Sr(NO3)2 [Pa-3], (111) surface, ending in 3 O over 3 O and 3 N
functional: DFT (r2SCAN)
γ_surf: 0.3 J m-2

ordered Hg0.5Cd0.5Te [#8]
functional: r²SCAN+rVV10
V/N: 35 Å³ per atom

BaNi2P2O8(01-12) surface [#148], O-terminated, with Ni beneath, from the bulk band edges
functional: r²SCAN+U
electron affinity χ: 2.6 eV

C18H18Br2N2 [#14], O dopant on a N site
functional: r²SCAN+rVV10 with HSE06 band edges
unpaired electron count at charge +1: 0.00
unpaired electron count at charge 0: 1
unpaired electron count at charge -1: 0.00

rock-salt MgO, defect pair of a Ga dopant on a Mg site and an Al dopant on a Mg site
functional: PBE0
E_bind for Al(Mg)• + Ga(Mg)• ⇌ (Al(Mg)–Ga(Mg))•• (isolated defects minus complex): -0.41 eV
E_bind for Al(Mg)• + Ga(Mg)′ ⇌ (Al(Mg)–Ga(Mg))× (isolated defects minus complex): 0.37 eV

Ti2PbO6 [#12], Nb dopant on a Ti site
functional: DD-RSH-CAM
trap level E_t − E_v (0/+): 2.83 eV
trap depth E_c − E_t (0/+): 0.00 eV

double perovskite MoMnSr2O6(10-1) surface [#14], O-terminated, with O and O beneath
functional: r²SCAN+U
γ_surf: 1.0 J m-2

diamond-cubic C, interstitial Br diffusion, q = +1
functional: CCSD(T) embedded in RPA+
remark: not checked against measurements
3D migration barrier: 5.53 eV

InNi2Tm4Ge4(100) surface [#12], terminated by half a plane of In, with Ge beneath
functional: DFT (r2SCAN)
γ_surf: 1.3 J m-2

ZnO [P63mc], F on O's site, site 2a at 0 0 0.13
functional: r²SCAN with HSE06 band edges
trap level E_t − E_v (0/+): 2.41 eV
trap depth E_c − E_t (0/+): 0.03 eV

rock-salt BaTe(210) surface, BaTe-terminated, with BaTe beneath
functional: r²SCAN+rVV10
mean tensile surface stress (τ_11 + τ_22)/2: 0.3 N/m

Ge0.5Sn0.5S [#62], configurationally random alloy
functional: r²SCAN+rVV10
mixing energy per atom (ΔE_mix): 6.7 meV/atom
solid-solution interaction parameter W: 0.054 eV per shared site
mass density: 4.63 g/cm^3
excess volume relative to Vegard's law: 0.6 %

hexagonal La2O3 [#164], defect pair of a Zr dopant on a La site and a Si dopant on a La site
functional: PBE0
E_bind for Si(La)• + Zr(La)• ⇌ (Si(La)–Zr(La))•• (isolated defects minus complex): 0.26 eV

Al6Fe5(100) surface [#71], Al6Fe5-terminated, with Al6Fe5 beneath
functional: DFT (r2SCAN)
mean tensile surface stress (τ_11 + τ_22)/2: 2.2 N/m

monoclinic wolframite NbScO4, Mg dopant on a Sc site
functional: DD-RSH-CAM
remark: further charges may be stable
zero-phonon line (ZPL) for electron capture at q = 0: 4.45 eV
relaxation energy E_rel (electron capture, initial charge 0): 1.68 eV
average vibrational quantum for electron capture by a centre of charge 0: 56 meV
lower bound on the HR factor for electron capture at charge 0: 30.0
configuration-coordinate crossing-point barrier for electron capture by the 0 charge state: 1.13 eV
photoluminescence peak energy for radiative recombination of a conduction-band electron with the defect in charge state 0: 2.76 eV

LaTmO3 [Pnma], La on Tm's site
functional: r²SCAN with HSE06 band edges
remark: further charges may be stable; 4f levels left out
trap level E_t − E_v (-/0): 5.42 eV
trap depth E_c − E_t (-/0): 1.03 eV
trap level E_t − E_v (2-/-): 5.52 eV
trap depth E_c − E_t (2-/-): 0.93 eV
trap level E_t − E_v (3-/2-): 5.61 eV
trap depth E_c − E_t (3-/2-): 0.84 eV